| compound | symmetry | theory | Vzz(Ca) [10²¹ V/m²] | calcium quadrupole asymmetry parameter | frequency of the highest ⁴³Ca NQR transition [MHz] | CQ(⁴³Ca) [MHz] |
|---|---|---|---|---|---|---|
| Al2Ru2CaB | P4/mmm | r²SCAN+rVV10 | -2.46 | 0.00 | 0.52 | 2.43 |